Computed values

Compound  Symmetry  System  Functional  Result
tetragonal SrAg2Sb2  I4/mmm  -  r2SCAN+rVV10  Ag 4d orbital occupancy per atom 9.9; normalized first moment of the occupied Ag 4d projected density of states about E_F -5.28 eV; Sb 5s orbital occupancy per atom 1.8; normalized first moment of the occupied Sb 5s projected density of states about E_F -9.86 eV; Sb 5p orbital occupancy per atom 4.1; normalized first moment of the occupied Sb 5p projected density of states about E_F -3.24 eV
cubic Ba2NiPaO6  Fm-3m  -  r2SCAN+U  wavelength at the reflectance minimum 700 nm; reflectance at the dip 4 %
Ru2PdGa3  Cmmm  -  r2SCAN  ε_2^inter(0.5 eV) 13; ε_2^inter(0.75 eV) 17; ε_2^inter(1 eV) 17; ε_2^inter(1.25 eV) 18; ε_2^inter(1.5 eV) 20; ε_2^inter(2 eV) 20
hexagonal TaNi6Cu  P-6m2  -  r2SCAN  Drude plasma energy ħΩ_p 2.47 eV; √⟨v_F²⟩ 2.10 ×10⁵ m/s; product of resistivity and mean free path 20.2 ×10⁻¹⁶ Ω m²; minimum unscreened plasma frequency 2.46 eV; ω_p,max 2.49 eV; product of resistivity and electron mean free path along the most favourable axis 18.0 ×10⁻¹⁶ Ω m²
rhombohedral SrPd2Ge  R-3m  -  r2SCAN  V/N 21.9 Å³/atom
tetragonal SrMg2SnGe  I4mm  -  r2SCAN  ħω_p (intraband, unscreened) 2.80 eV; energy of the lowest plasmon mode 12.34 eV; solar absorptance of an opaque sample 53 %; luminous transmittance T_lum for a 10 nm thin film 23 %; width of the photon-energy range with hyperbolic dispersion 0.00 eV; average interband contribution to Im(ε) in the 800–2500 nm range 11
monoclinic Cs2Mg(SeO4)2·6H2O  P21/c  -  r2SCAN with spin–orbit coupling  valence-band spin-splitting energy 0.00 meV; valence-band spin-splitting strength α_v 0.00 eV Å; conduction-band spin splitting 0.00 meV; conduction-band spin-splitting coefficient α 0.00 eV Å
orthorhombic BaRhGe2  Cmcm  -  r2SCAN  second-order elastic constant C44 34.8 GPa; second-order elastic constant C55 25.0 GPa; second-order elastic constant C66 37.8 GPa
trigonal Pd4Cu3Ga2  P-3m1  -  r2SCAN  Pd 4d orbital occupancy per atom 9.4; normalized first moment of the occupied Pd 4d projected density of states about E_F -3.45 eV; Cu 3d orbital occupancy per atom 9.8; normalized first moment of the occupied Cu 3d projected density of states about E_F -2.72 eV; Ga 4s orbital occupancy per atom 1.2; normalized first moment of the occupied Ga 4s projected density of states about E_F -7.31 eV
monoclinic PuSn2I6  C2/m  -  r2SCAN+rVV10  Drude plasma energy ħΩ_p 0.31 eV; √⟨v_F²⟩ 1.33 ×10⁵ m/s; product of resistivity and mean free path 890 ×10⁻¹⁶ Ω m²; minimum unscreened plasma frequency 0.14 eV; ω_p,max 0.46 eV; product of resistivity and electron mean free path along the most favourable axis 404 ×10⁻¹⁶ Ω m²
rocksalt scandium monophosphide  Fm-3m  -  r2SCAN  450 nm reflectance 39 %; 550 nm reflectance 41 %; 633 nm reflectance 42 %; 650 nm reflectance 42 %
monoclinic KSbCl6  C2/c  Mössbauer hyperfine parameters of 121Sb  r2SCAN+rVV10  chemical isomer shift of antimony with respect to InSb 4.71 mm/s; Mössbauer quadrupole coupling of antimony 1.26 mm/s; Sb-site V_zz -2.87 ×10²¹ V/m²; asymmetry parameter of the electric field gradient at Sb 0.46
monoclinic Sc2Pt2Sn  C2/c  Mössbauer hyperfine parameters of 119Sn  r2SCAN  isomer shift (IS) at the Sn site relative to CaSnO3 or SnO2 1.57 mm/s; nuclear quadrupole splitting of Sn 0.22 mm/s; Sn-site V_zz -2.68 ×10²¹ V/m²; asymmetry parameter of the electric field gradient at Sn 0.06
rhombohedral BaPd2PtGa4  R-3m  -  r2SCAN  Ga 4s orbital occupancy per atom 1.2; normalized first moment of the occupied Ga 4s projected density of states about E_F -6.49 eV; Ga 4p orbital occupancy per atom 2.2; normalized first moment of the occupied Ga 4p projected density of states about E_F -3.56 eV
monoclinic AgPt2S4  P2/m  -  r2SCAN  second-order elastic constant C11 148 GPa; second-order elastic constant C12 64.0 GPa; second-order elastic constant C13 66.4 GPa; second-order elastic constant C22 154 GPa; second-order elastic constant C23 62.9 GPa; second-order elastic constant C33 136 GPa
tetragonal Rh8Pd  I4/mmm  -  r2SCAN  450 nm reflectance 77 %; 550 nm reflectance 81 %; 633 nm reflectance 83 %; 650 nm reflectance 83 %
triclinic ZnVO3  P-1  -  HSE06  computed minimum direct band gap 3.12 eV
orthorhombic CaTi2O5  Cmcm  -  r2SCAN  Ti 3d orbital occupancy per atom 2.0; Ti 3d-band center vs. VBM (occupied states) -2.83 eV; O 2p orbital occupancy per atom 5.0; O 2p-band center vs. VBM (occupied states) -1.99 eV
orthorhombic CsP7  Pbcm  -  r2SCAN+rVV10  second-order elastic constant C44 12.7 GPa; second-order elastic constant C55 9.1 GPa; second-order elastic constant C66 4.4 GPa
orthorhombic PbFeO(BO3)  Pnma  -  HSE06  maximum absolute site-projected moment within Fe spheres 4.00 μB
monoclinic Mo2CoNi6  C2/m  -  r2SCAN  average Bader volume of Mo 13.0 Å³; average Bader volume of Co 10.9 Å³; average Bader volume of Ni 11.2 Å³
Rb3NaHg2H8  P-3m1  -  r2SCAN shifted to the HSE06 gap  refractive index n (λ → ∞) 1.82; high-frequency dielectric constant ε_∞ 3.30; index of refraction n for 589 nm light 1.88; long-wavelength Δn 0.001; birefringence at 589 nm 0.004; ν_d 19
tetragonal ordered LiIn0.5Al0.5Te2  I-4  -  r2SCAN+rVV10  energy above hull (E_hull) 0.0 meV per atom; cohesive energy 3.24 eV/atom; theoretical density 4.44 g cm⁻³; heat of formation with spin-orbit effects included -0.780 eV/atom
BaSc4Al5  P4/mmm  -  r2SCAN  density of states at the Fermi energy 0.54 per eV per atom
tetragonal TaFe2Rh  P4/mmm  -  r2SCAN  density of states at the Fermi energy 0.58 per eV per atom
monoclinic V2OF7  Cm  -  r2SCAN+U+rVV10  effective hole mass along the crystallographic c axis 4.8 m0
orthorhombic TiRhCu  Pnma  -  r2SCAN  average Bader volume of Ti 9.4 Å³; average Bader volume of Rh 18.9 Å³; average Bader volume of Cu 13.0 Å³
rhombohedral Ba2AsI  R-3m  -  r2SCAN+rVV10  Ba 5p orbital occupancy per atom 6.0; Ba 5p-band center vs. VBM (occupied states) -12.88 eV; As 4s orbital occupancy per atom 1.8; As 4s-band center vs. VBM (occupied states) -8.27 eV; As 4p orbital occupancy per atom 5.0; As 4p-band center vs. VBM (occupied states) -0.32 eV
CaRhIrP2  C2/m  -  r2SCAN  Rh 4d orbital occupancy per atom 8.3; normalized first moment of the occupied Rh 4d projected density of states about E_F -3.55 eV; Ir 5d orbital occupancy per atom 7.9; normalized first moment of the occupied Ir 5d projected density of states about E_F -3.95 eV; P 3p orbital occupancy per atom 3.7; normalized first moment of the occupied P 3p projected density of states about E_F -4.75 eV
rhombohedral PbMg3Cl8  R-3m  -  r2SCAN with spin–orbit coupling  valence-band spin-splitting energy 0.00 meV; valence-band spin-splitting strength α_v 0.00 eV Å; conduction-band spin splitting 0.00 meV; conduction-band spin-splitting coefficient α 0.00 eV Å
monoclinic RaYAgS3  C2/m  -  r2SCAN+rVV10  CBM effective mass 0.48 m0
C6H2PO2F5  P21  -  r2SCAN+rVV10  computed E_g 4.15 eV